Simulation summary

2H-AlP, (11-20) face, 5.8 Å thick film | r2SCAN | theoretical band-gap energy: 1.7 eV; vs expt.: bulk AlP (F-43m): band gap 2.5 eV (0 K)
SnSi3 in P3m1, #156, (11-20) face, H-passivated thin film, t = 10.0 Å | HSEsol | theoretical band-gap energy: 1.7 eV